Computed values

According to RPBE//rev-vdW-DF2, NiCl₂ adsorbed on the C₂H₅-precovered (5.3 nm⁻²), Al/Ni-terminated NiAl(110) surface (0.94 nm² cell) (remark: the same calculation in rev-vdW-DF2 missed its lab check on clean surfaces; the layer rearranges into a lower form than its reference) has an adsorption energy (negative if bound) of -0.64 eV and a change in adsorption energy from the clean surface (positive if weaker) of 1.36 eV.

At the r2SCAN+rVV10//rev-vdW-DF2 level, Al(CH₃)₃ adsorbed on the Mo(321) surface with 1.8 preadsorbed acetylacetonate ligands per nm² (1.67 nm² cell, acac: acetylacetonate) (remark: the same calculation in rev-vdW-DF2 missed its lab check on clean surfaces; an adsorbed state may be short-lived; it may split as it lands; the layer has a lower arrangement that the search missed) shows an adsorption energy (negative if bound) of -2.47 eV.